Calculated properties

Formula	Case	Theory	Remark	Result
InGaZnO₄ in the amorphous phase	O atom (bonded to 3 In and 1 Zn; 3.88 Å from the defect) at an O vacancy holding one H (charge +1; as H on metal; the missing O was bonded to 2 In and 2 Zn; nearest metals Zn at 1.9 Å, In at 2.0 Å, In at 2.4 Å, Zn at 2.5 Å and Zn at 3.8 Å)	r2SCAN meta-GGA	not checked against measurements; a learned potential made the glass; without the cell's charged background, about 0.2 eV higher per unit of positive charge; with the core hole its sign may differ	initial-state O 1s core-level binding energy shift relative to the O average in the defect-free film 0.08 eV; initial-state O 1s core-level binding energy shift relative to the same atom in the defect-free structure -0.03 eV
Ca-substituted polar orthorhombic ZrO₂ with Ca on 3.12% of cation sites and 1.56% of the O sites vacant to compensate it	(111) growth plane, -3% biaxial strain, disorder represented by a single quasi-random Zr₃₁CaO₆₃ supercell	r²SCAN+rVV10	-	mass per unit volume 6.102 g/cc; effective IR-active phonon frequency 307 cm-1
La_Mo in Mo(110)/a-SiO₂/Mo(110) (O excess of 1.8 nm⁻²)	distance to the outermost electrode plane 1.6 Å, interface 1, neighbours: 6 Mo, 2 O, sheet density 8.9×10¹³ cm⁻²	HSE06 hybrid DFT	one site in one model; the defect moves or rebonds away from this site; includes a wider rearrangement of the stack; only its sign was checked against measurements	electron barrier shift (positive for an increase in effective work function) -0.61 eV
interstitial H in amorphous In-Ga-O with an In/Ga atomic ratio of 1/2	sample #8, 180 atoms	HSE06 + transition-state theory with r²SCAN prefactors	a learned potential made the glass; the activation energy is too high, to judge by measurements	log D (base 10, D in cm²/s) for the +1 charge state at 100 °C -23.4; log D (base 10, D in cm²/s) for the +1 charge state at 200 °C -18.7; log D (base 10, D in cm²/s) for the +1 charge state at 300 °C -15.6; log D (base 10, D in cm²/s) for the +1 charge state at 400 °C -13.3
the reaction SiBrCl2* → SiBrCl* + Cl* on Si-terminated C49-TiSi2(021) (axes a < c < b)	-	rev-vdW-DF2	this method missed its lab check; the saddle has no imaginary mode on a rigid slab; the barrier may be too low, as DFT didn't follow the whole path	barrier height from the adsorbed reactant to the transition state 0.36 eV
α-AlF₃	point defect Ta_Al	HSE06 hybrid DFT	spin-orbit coupling matters here, and is left out; less sure for a partly filled d or f shell; the host's gap may be too narrow	ε(2+/+) − E_v 4.74 eV; E_c − ε(2+/+) 5.79 eV; ε(+/0) − E_v 6.99 eV; E_c − ε(+/0) 3.54 eV; ε(0/-) − E_v 9.31 eV; E_c − ε(0/-) 1.23 eV
WSi₂ deposition via W(CO)₆(g) + Si₂H₆(g) → WSi₂(s) + 6 CO(g) + 3 H₂(g)	-	optB88-vdW//rev-vdW-DF2	this method missed its lab check, putting depositions too far uphill	electronic energy change of the reaction, ΔE 3.90 eV; ΔG_rxn (200 °C, each gas at 1 bar) -0.82 eV; ΔG_rxn (300 °C, each gas at 1 bar) -1.71 eV; ΔG_rxn (400 °C, each gas at 1 bar) -2.59 eV
orthorhombic Hf0.5Zr0.5O2 between TiN(111) electrodes with 5.6 more O per nm²	Ti atom (bonded to 3 N at 2.06 to 2.14 Å, 1 C at 2.08 Å and 2 O at 2.14 to 2.23 Å; bonded to the added C; in the electrode's outer plane that the polarization points towards) at interstitial C (1.4 Å outside the electrode's outer plane that the polarization points towards) in a stack	PBEsol ΔSCF on r²SCAN geometries	atoms' shifts narrowly missed their lab check; one small model of the interface; the oxide has a head-to-head domain wall; includes a wider rearrangement of the stack	ΔE_B(Ti 2p) relative to the same atom in the defect-free system -0.12 eV; ΔE_B^initial(Ti 2p) vs. the same atom without the defect -0.28 eV; final-state contribution to the Ti 2p core-level shift relative to the same atom without the defect 0.16 eV
interstitially incorporated H close to where the HfO₂/SiO₂ stack meets a strained Si₀.₇₅Ge₀.₂₅(001) layer pseudomorphic to Si	6.6 Å into the Si0.75Ge0.25 from interface 4, the lower (001) face of Si0.75Ge0.25 against SiO2, bonded to 2 Si at charge +1, bonded to 1 Si at charge -1, Fermi level at the VBM of Si0.75Ge0.25, against H2 molecules	HSE06 hybrid DFT	one site in one model; not checked against measurements	formation energy, charge state +1 1.07 eV; formation energy, charge state 0 1.76 eV; formation energy, charge state -1 2.07 eV
aqueous half-reaction [Cu(OH)2(H2O)3] + e⁻ ⇌ [Cu(OH)2]⁻ + 3 H2O	-	ωB97M-V/SMD//B3LYP-D4 with 12 explicit outer waters	the method's mean absolute error on like measurements is 0.19 V	standard potential E° vs. SHE -0.06 V
wurtzite GaN with substitutional Zn on 12.5% of cations, charge-compensated by N vacancies on 4.17% of the N sublattice	fully relaxed, single Ga₄₂Zn₆N₄₆ SQS	r²SCAN+rVV10	-	mean Bader charge on Ga atoms 1.66 e; mean Bader charge on Zn atoms 1.04 e; mean Bader charge on N atoms -1.65 e
fully oxygen-covered TiN(111), with the O adatoms extending the N sublattice and a third of them carrying H	F atom (bonded to Ti of the surface; one of 2 alike) of reacted SF6 (split into F4S (with no bond to the surface) and 2 × F (on Ti)), adsorbate coverage of 1.08 per nm²	RPBE ΔSCF on r²SCAN+rVV10 geometries	its lab check passed, but had no case like this; an idealized termination; other products may be lower	F 1s core-level binding energy (CLBE, Fermi-level reference, aligned to one measured peak) 684.61 eV